{"compound": "BaNiS3", "space_group": "P6_3/mmc", "method": "DFT (PBEsol)", "atomic volume [Å3/atom]": 20.5}
{"compound": "Ti6Co4Si3Ge3", "space_group": "Amm2", "method": "BEEF-vdW", "average DOS within approximately ±0.4 eV of the Fermi level [states/eV per atom]": 0.825}